compound & space group & theory & remark & formation energy from the elements [eV per atom] \\
\hline
Mo$_{3}$RbSe$_{3}$ & P6$_{3}$/m & r2SCAN+D3(BJ)-ATM & - & -0.84 \\
V2GaC MAX phase & - & r2SCAN+SOC & doubtful: it includes the strain energy of another functional's geometry & -0.62 \\
Zr2TaRh & P4/mmm & r2SCAN meta-GGA & - & -0.39 \\
Cu$_{2}$RhSc & I4/mmm & DFT-LDA & - & -0.47 \\
GeNb$_{3}$Si$_{2}$Ti$_{3}$ & P$\bar{6}$2m & HSE06 hybrid DFT & doubtful: it includes the strain energy of another functional's geometry & -0.74 \\
chalcopyrite ZnGeSb2 & I-42d & MACE-MPA-0 (machine-learned potential) & - & 0.01 \\
Co$_{5}$Fe$_{2}$Ni$_{4}$Pd & C2/m & PET-OMat-S (machine-learned potential) & - & -0.01 \\
InLi$_{2}$ScTe$_{4}$ & Fdd2 & PET-OMAD-S (machine-learned potential) & - & -0.83 \\
As$_{2}$STe$_{2}$ & C2/m & DFT-LDA & doubtful: it includes the strain energy of another functional's geometry & -0.03 \\
Ti4Mn2Rh4Au2Al3Ga & Fmm2 & r2SCAN+rVV10 & - & -0.69 \\
Pd$_{8}$W & I4/mmm & DFT (PBEsol) & - & -0.14 \\
AcBrO & P4/nmm & DFT-LDA & doubtful: it includes the strain energy of another functional's geometry & -3.37 \\